Calculations on the fourth transition state in the aqueous cleavage of the Si-O bond of SiF3-OSi(OH)2F (a cluster model of SiO2) by OH⁻ (3 further explicit waters, etchant at 1 mol/L, associative path; at this point: Si-O breaks and 3 H transfers) with B3LYP-D4/C-PCM yield a Si-O bond distance (bond to the leaving group) of 1.867 Å and an imaginary frequency magnitude of 484 1/cm. With B3LYP-D4/C-PCM, we obtain for the second transition state in the aqueous cleavage of the Si-O bond of Si(CH3)3-OSi(OH)3 (a cluster model of a silylated oxide or low-k film) by F⁻ (3 further explicit waters, etchant at 1 mol/L, associative path; at this point: Si-O breaks) a Si-O bond distance (bond to the leaving group) of 2.258 Å and an imaginary frequency magnitude of 72 1/cm. With ωB97X-D3(BJ), we obtain for the homogeneous gas-phase protolytic reaction between SiHCl$_3$ and H$_2$O$_2$ producing SiCl$_3$OOH and H$_2$ an interatomic distance R(Si-O) of the newly created bond in the first product of 1.66 Å, a MBO(Si–O) for the new bond in the first product of 1.26, a Hirshfeld charge of Si in the first product of 0.39 e, a new H-H bond length (product 2) of 0.76 Å and a MBO of the newly formed H–H bond in the second product of 1.00. With B3LYP-D4/C-PCM, we obtain for the second intermediate in the aqueous cleavage of the Si-O bond of Si(OSiH3)F2-OSiH3 (a cluster model of SiO2) by HF (3 further explicit waters, etchant at 1 mol/L, associative path; at this point: adduct) a Si-O bond distance (bond to the leaving group) of 1.843 Å. With B3LYP-D4/C-PCM, we obtain for the second transition state in the aqueous cleavage of the Si-O bond of SiF-O at a corner of the cube Si8O12, whose other corners bear H (a cluster model of SiO2) by water (3 further explicit waters, in pure water, associative path; at this point: H transfer) a Si-O bond distance (bond to the leaving group) of 1.653 Å and an imaginary frequency magnitude of 460 1/cm. With B3LYP-D4/C-PCM, we obtain for the first transition state in the aqueous cleavage of the Si-O bond of Si(NH2)2(OH)-OSiH3 (a cluster model of silicon oxynitride) by water (helped by H3PO4) (3 further explicit waters, etchant at 1 mol/L, associative path; at this point: Si-O forms and H transfer) (remark: the vibrations don't confirm a saddle) a Si-O bond distance (bond to the leaving group) of 1.637 Å, an interatomic distance r(Si-O) for the developing bond of 2.112 Å and an angle between the forming bond and the leaving-group bond of 86 deg. Calculations on the intermediate in the aqueous cleavage of the Si-O bond of Si(OSiH3)(OH)2-OSiH3 (a cluster model of SiO2) by H2F3⁻ (3 further explicit waters, etchant at 1 mol/L, associative path; at this point: adduct) with B3LYP-D4/C-PCM yield a Si-O bond distance (bond to the leaving group) of 1.752 Å, a Si–F bond distance (new bond) of 1.759 Å and an angle between the newly formed bond and the leaving-group bond of 179 deg. Calculations on the gas-phase reaction Si(CH3)2(N(CH3)2)2 + Si(OH)(OSiH3)3 → Si(CH3)2(N(CH3)2)(OSi(OSiH3)3) + HN(CH3)2 (second reactant: a molecular model of a lone silanol; surface modeled: silica) with ωB97X-D3(BJ) yield an interatomic distance R(Si-O) of the newly created bond in the first product of 1.66 Å, a MBO(Si–O) for the new bond in the first product of 1.07, a Hirshfeld charge q(Si) at the first product's reaction site of 0.47 e, a distance between the newly bonded H and N atoms in the second product of 1.01 Å and a Mayer bond order (MBO) of the newly formed H–N bond in the second product of 0.98. Calculations on the intermediate in the aqueous cleavage of the Si-O bond of Si(OH)2F-OSi(OH)3 (a cluster model of SiO2) by OH⁻ (2 further explicit waters, etchant at 1 mol/L, associative path; at this point: adduct) with B3LYP-D4/C-PCM yield a Si-O bond distance (bond to the leaving group) of 1.713 Å. With B3LYP-D4/C-PCM, we obtain for the fourth transition state in the aqueous cleavage of the Si-O bond of SiF3-OAs(OH)2 (a cluster model of arsenic-doped oxide) by HF2⁻ (3 further explicit waters, etchant at 1 mol/L, associative path; at this point: Si-F forms and H transfer) a Si-O bond distance (bond to the leaving group) of 1.687 Å, an imaginary frequency magnitude of 66 1/cm, an interatomic distance r(Si-F) for the developing bond of 2.561 Å and an angle between the forming bond and the leaving-group bond of 81 deg. With B3LYP-D4/C-PCM, we obtain for the intermediate in the aqueous cleavage of the Si-O bond of Si(NH2)(OH)2-OSiH3 (a cluster model of silicon oxynitride) by F⁻ (3 further explicit waters, etchant at 1 mol/L, associative path; at this point: adduct) a Si-O bond distance (bond to the leaving group) of 1.758 Å, a Si–F bond distance (new bond) of 1.763 Å and an angle between the newly formed bond and the leaving-group bond of 179 deg. Calculations on the first transition state in the aqueous cleavage of the Si-O bond of Si(CH3)(OH)2-OSiH3 (a cluster model of a low-k organosilicate) by NH2OH (by its O) (3 further explicit waters, etchant at 1 mol/L, associative path; at this point: Si-O forms) with B3LYP-D4/C-PCM yield a Si-O bond distance (bond to the leaving group) of 1.697 Å, an imaginary frequency magnitude of 77 1/cm, an interatomic distance r(Si-O) for the developing bond of 2.244 Å and an angle between the forming bond and the leaving-group bond of 175 deg. Calculations on the third transition state in the aqueous cleavage of the Si-O bond of Si(OH)3-OSiH3 (a cluster model of SiO2) by water (helped by H3PO4) (3 further explicit waters, etchant at 1 mol/L, associative path; at this point: H transfer) with B3LYP-D4/C-PCM yield a Si-O bond distance (bond to the leaving group) of 1.889 Å and an imaginary frequency magnitude of 271 1/cm. Calculations on the first transition state in the aqueous cleavage of the Si-O bond of Si(OSiH3)2F-OSiH3 (a cluster model of SiO2) by water (helped by H2PO4⁻) (3 further explicit waters, etchant at 1 mol/L, associative path; at this point: Si-O forms) with B3LYP-D4/C-PCM yield a Si-O bond distance (bond to the leaving group) of 1.640 Å, an imaginary frequency magnitude of 120 1/cm, an interatomic distance r(Si-O) for the developing bond of 2.317 Å and an angle between the forming bond and the leaving-group bond of 83 deg. Calculations on the first intermediate in the aqueous cleavage of the Si-O bond of Si(OH)2F-OSiH3 (a cluster model of SiO2) by HF (no further explicit waters, etchant at 1 mol/L, associative path; at this point: adduct) with B3LYP-D4/C-PCM yield a Si-O bond distance (bond to the leaving group) of 1.630 Å. Calculations on the transition state of the gas-phase reaction Hf(CH3O)3Cp + cyclo[OSiH2OSiH2] → Hf(OSiH2OSiH2OCH3)(CH3O)2Cp (singlet path, step 2 of 2; second reactant: a molecular model of a siloxane ring of two Si; surface modeled: silica) with ωB97X-D3(BJ) yield a separation of the silicon and oxygen atoms between which the reaction forms a bond of 1.81 Å and a Si-O Mayer bond order (bond formed by the reaction) of 0.68. Calculations on aqueous Si(OPO(OH)2)(OSiH3)2-OSiH3 (before any attack on the bond shown by the dash) with B3LYP-D4/C-PCM yield a Si-O bond distance (bond to the leaving group) of 1.607 Å. With B3LYP-D4/C-PCM, we obtain for the fifth transition state in the aqueous cleavage of the Si-O bond of SiF3-OSi(OH)3 (a cluster model of SiO2) by H3PO4 (3 further explicit waters, etchant at 1 mol/L, associative path; at this point: Si-O breaks) a Si-O bond distance (bond to the leaving group) of 2.706 Å and an imaginary frequency magnitude of 45 1/cm. With B3LYP-D4/C-PCM, we obtain for the fourth transition state in the aqueous cleavage of the Si-O bond of Si(OSiH3)F2-OSiH3 (a cluster model of SiO2) by water (helped by H3PO4) (3 further explicit waters, etchant at 1 mol/L, associative path; at this point: Si-O breaks) a Si-O bond distance (bond to the leaving group) of 2.139 Å and an imaginary frequency magnitude of 75 1/cm. Calculations on the second intermediate in the aqueous cleavage of the Si-O bond of Si(OSiH3)2(OH)-OSiH3 (a cluster model of SiO2) by HF with acetic acid (3 further explicit waters, etchant at 1 mol/L, its parts already together, associative path; at this point: adduct) with B3LYP-D4/C-PCM yield a Si-O bond distance (bond to the leaving group) of 1.865 Å, a Si–F bond distance (new bond) of 1.707 Å and an angle between the newly formed bond and the leaving-group bond of 177 deg. Calculations on the first transition state in the aqueous cleavage of the Si-O bond of Si(OSi(OH)3)2F-OSi(OH)3 (a cluster model of SiO2) by water (helped by H3PO4) (3 further explicit waters, etchant at 1 mol/L, associative path; at this point: Si-O forms) with B3LYP-D4/C-PCM yield a Si-O bond distance (bond to the leaving group) of 1.625 Å, an imaginary frequency magnitude of 109 1/cm, an interatomic distance r(Si-O) for the developing bond of 2.229 Å and an angle between the forming bond and the leaving-group bond of 80 deg. With ωB97X-D3(BJ), we obtain for the exit-channel complex of the gas-phase Si(OCH$_3$)$_4$ + Al(CH$_3$)$_3$ → Si(CH$_3$)(OCH$_3$)$_3$ + Al(CH$_3$O)(CH$_3$)$_2$ ligand exchange (S = 0) a silicon–oxygen distance for the bond that the reaction cleaves of 2.77 Å, a Si–O Mayer BO (bond cleaved in the reaction) of 0.07, an aluminum–carbon distance for the bond that the reaction cleaves of 3.75 Å, an Al–C Mayer BO (bond cleaved in the reaction) of 0.00, a separation of the silicon and carbon atoms between which the reaction forms a bond of 1.85 Å and a Si-C Mayer bond order (bond formed by the reaction) of 1.19. Calculations on TS1 (aqueous Si–O cleavage by OH⁻, Si(OH)$_3$-OSi(OH)$_3$ cluster model of SiO$_2$) (4 further explicit waters, etchant at 1 mol/L, associative path; at this point: Si-O forms and 2 H transfers) with B3LYP-D4/C-PCM yield a Si-O bond distance (bond to the leaving group) of 1.641 Å, an imaginary frequency magnitude of 199 1/cm, an interatomic distance r(Si-O) for the developing bond of 2.139 Å and an angle between the forming bond and the leaving-group bond of 86 deg. Calculations on the first intermediate in the aqueous cleavage of the Si-O bond of Si(OH)3-OPO(OH)2 (a cluster model of phosphosilicate glass) by acid hydrolysis with H3O⁺ (3 further explicit waters, etchant at 1 mol/L, associative path; at this point: adduct) with B3LYP-D4/C-PCM yield a Si-O bond distance (bond to the leaving group) of 1.742 Å. With B3LYP-D4/C-PCM, we obtain for the first transition state in the aqueous cleavage of the Si-O bond of Si(OH)2-O in the ring Si(OH)2O(Si(OH)2O)3 (a cluster model of SiO2) by water (3 further explicit waters, in pure water, associative path; at this point: Si-O forms) a Si-O bond distance (bond to the leaving group) of 1.683 Å, an imaginary frequency magnitude of 135 1/cm, an interatomic distance r(Si-O) for the developing bond of 2.304 Å and an angle between the forming bond and the leaving-group bond of 176 deg. With B3LYP-D4/C-PCM, we obtain for the third transition state in the aqueous cleavage of the Si-O bond of Si(OH)F2-OSiH3 (a cluster model of SiO2) by H2O2 (keeping its O-O bond) (3 further explicit waters, etchant at 1 mol/L, associative path; at this point: Si-O breaks) a Si-O bond distance (bond to the leaving group) of 2.240 Å and an imaginary frequency magnitude of 143 1/cm. With B3LYP-D4/C-PCM, we obtain for the fourth transition state in the aqueous cleavage of the Si-O bond of Si(NH2)2(OH)-OSiH3 (a cluster model of silicon oxynitride) by HF with H3O⁺ (3 further explicit waters, etchant at 1 mol/L, its parts already together, associative path; at this point: 2 H transfers) a Si-O bond distance (bond to the leaving group) of 1.757 Å and an imaginary frequency magnitude of 433 1/cm. With B3LYP-D4/C-PCM, we obtain for the transition state in the aqueous cleavage of the Si-O bond of Si(CH3)3-OSiH3 (a cluster model of a low-k organosilicate) by water (helped by H3PO4) (3 further explicit waters, etchant at 1 mol/L, direct path with no adduct; at this point: Si-O forms, Si-O breaks and 2 H transfers) a Si-O bond distance (bond to the leaving group) of 2.260 Å, an imaginary frequency magnitude of 86 1/cm, an interatomic distance r(Si-O) for the developing bond of 1.919 Å and an angle between the forming bond and the leaving-group bond of 178 deg. With B3LYP-D4/C-PCM, we obtain for the fourth transition state in the aqueous cleavage of the Si-O bond of SiF3-OSiF3 (a cluster model of SiO2) by HF2⁻ (3 further explicit waters, etchant at 1 mol/L, associative path; at this point: Si-F forms and H transfer) a Si-O bond distance (bond to the leaving group) of 1.691 Å, an imaginary frequency magnitude of 73 1/cm, an interatomic distance r(Si-F) for the developing bond of 2.726 Å and an angle between the forming bond and the leaving-group bond of 72 deg. With B3LYP-D4/C-PCM, we obtain for the first transition state in the aqueous cleavage of the Si-O bond of Si(OH)3-OSn(OH)3 (a cluster model of a silicate of Sn) by F⁻ (3 further explicit waters, etchant at 1 mol/L, associative path; at this point: Si-F forms) a Si-O bond distance (bond to the leaving group) of 1.627 Å, an imaginary frequency magnitude of 84 1/cm, an interatomic distance r(Si-F) for the developing bond of 2.003 Å and an angle between the forming bond and the leaving-group bond of 88 deg. With B3LYP-D4/C-PCM, we obtain for the second transition state in the aqueous cleavage of the Si-O bond of Si(OSiH3)(OH)2-OSiH3 (a cluster model of SiO2) by water (helped by F⁻) (3 further explicit waters, etchant at 1 mol/L, associative path; at this point: H transfer) a Si-O bond distance (bond to the leaving group) of 1.690 Å and an imaginary frequency magnitude of 120 1/cm. Calculations on the intermediate in the aqueous cleavage of the Si-O bond of SiH2(SiH3)-OH (a cluster model of silicon) by HF with H3O⁺ (3 further explicit waters, etchant at 1 mol/L, its parts already together, associative path; at this point: adduct) with B3LYP-D4/C-PCM yield a Si-O bond distance (bond to the leaving group) of 2.307 Å, a Si–F bond distance (new bond) of 1.707 Å and an angle between the newly formed bond and the leaving-group bond of 175 deg.